Ta3AlC2 (space group P63/mmc) | r2SCAN+rVV10 | bulk elastic modulus: 242 GPa
Cu2Si2O5 (space group C2) | r2SCAN+U+rVV10 | bulk elastic modulus: 19 GPa
CsNbTeO6 (space group Imma) | r²SCAN | bulk elastic modulus: 128 GPa
Mg₂ReN₃ (space group C2/m, No. 12) | r²SCAN | bulk elastic modulus: 201 GPa
Sr2La2Cu3O10 (space group I4/mmm) | r²SCAN | bulk elastic modulus: 158 GPa
LaPt₃Ga₂ (space group P6/mmm, No. 191) | r²SCAN | bulk elastic modulus: 160 GPa
MgSnI₄ (space group P2/m, No. 10) | r²SCAN | bulk elastic modulus: 10 GPa
HgMnTeO6 (space group P312) | r²SCAN | bulk elastic modulus: 130 GPa
Al₄Mo₂O₉ (space group P-3c1, No. 165) | r²SCAN | bulk elastic modulus: 240 GPa
Mg2Ta2C3 (space group R-3m) | LDA | bulk elastic modulus: 141 GPa
Ba₄Sb₂O (space group P4/nmm, No. 129) | r²SCAN | bulk elastic modulus: 36 GPa
GeTa13Mo7Se39 (space group Pm) | r²SCAN | bulk elastic modulus: 35 GPa
layered perovskite strontium pyroniobate (space group Cmc2₁, No. 36) | r²SCAN | bulk elastic modulus: 110 GPa
YCo₂Si₃ (space group P-3m1, No. 164) | r²SCAN | bulk elastic modulus: 142 GPa
RbVF₄ (space group P-62m, No. 189) | r2SCAN+U | bulk elastic modulus: 36 GPa
Ca₆La₁₄BeSn₇O₄₂ (space group R3, No. 146) | r²SCAN | bulk elastic modulus: 110 GPa
Li8InO6 (space group R-3) | r²SCAN | bulk elastic modulus: 92 GPa
Fr₃SbTe₃ (space group C2/c, No. 15) | r2SCAN+D4 | bulk elastic modulus: 12 GPa
dibarium trisilicate (space group P2₁/c, No. 14) | r²SCAN | bulk elastic modulus: 56 GPa
MnIrTe (space group F-43m) | r²SCAN | bulk elastic modulus: 129 GPa
YFe₄Pt₂ (space group P4₂/mnm, No. 136) | r²SCAN | bulk elastic modulus: 147 GPa
BaZn₄S₅ (space group P2₁3, No. 198) | r2SCAN+rVV10 | bulk elastic modulus: 61 GPa
In₃Si₄S₃ (space group P-3m1, No. 164) | r2SCAN+rVV10 | bulk elastic modulus: 42 GPa
ThVN3 (space group Pm-3m) | r²SCAN | bulk elastic modulus: 267 GPa